## diamond cubic Si (space group Fd-3m), vacancy of Si, charge -1, spin 1/2, about C2v symmetry, nucleus: Si with 4 Si at 2.36 to 2.38 Å, 4.05 Å from the atom with the most spin, mean of 2 alike
DD-PBE0 on HSE06 geometries results
remark: not the lowest state that a search found; the ground state is unsure; rough, as it's sensitive to the k-mesh; the isotropic part lacks core polarization
²⁹Si a_iso: -21.0 MHz
anisotropic HF interaction constant b for ²⁹Si (defined by A∥ = a + 2b): -3.78 MHz